First-principles data

Crystal; Symmetry; Case; Theory; Remark; Result; expt.
tetragonal intermetallic MnFeNi₂; P4mm, tetragonal; -; GGA-PBE; -; cell volume per atom 11 Å³ per atom; -
monoclinic aluminum indium gallium nitride AlIn₂Ga₃N₆; Cm, monoclinic; -; MACE-MPA-0+D3(BJ) (machine-learned potential); -; "Hill-averaged shear modulus GH 83.50 GPa; E_VRH 212.4 GPa; highest phonon frequency at q = 0 for the cell used in the calculation 706.1 cm-1; ΔH_mix relative to AlIn₅N₆ (P31m) and AlGa₅N₆ (P31m) 34.76 meV atom⁻¹; ν (Hill average) 0.272; empirically predicted hardness HV 12.61 GPa"; -
rock-salt ZrN; Fm-3m; (110) surface, 8.1 Å film; optB88-vdW; -; electron work function 3.3 eV; ZrN (Fm-3m): work function = 3.9 eV
trigonal WSiC₂; P3m1, trigonal; neutral silicon vacancy (site 1 of 2), supercell size: 32 atoms; GGA-PBEsol; -; density of states within about 0.4 eV of the Fermi energy 0.389 states/eV per atom; -
trigonal TiWCN; P3m1, trigonal; -; GGA-PBE; -; "density of states within about 0.4 eV of the Fermi energy 0.311 states/eV per atom; spin polarization ratio near the Fermi energy -5.49 %; maximum local spin moment 0.580 Bohr magnetons"; -
orthorhombic lead dibromide; Pnma, orthorhombic; two-dimensional (2D) nanosheet, 1 monolayer; rev-vdW-DF2; -; effective mass of electrons 0.33 m_0; -
BiSbTe₃; -; neutral antimony vacancy in a sheet, supercell size: 20 atoms; GGA-PBEsol; doubtful: the cell, or its vacuum, may be too small for this result; "vertical height h between the lowest and highest atoms 7.721 Å; avg. 1NN radial relaxation around the defect (+ outward, − inward) 0.199 Å; greatest distance moved by any host atom 0.848 Å"; -
aluminium nitride; -; germanium atom occupying an aluminum lattice site, 1-in-36 doping, with +2.4% equibiaxial strain parallel to (0001); r²SCAN; -; substitutional energy 5.2 eV; -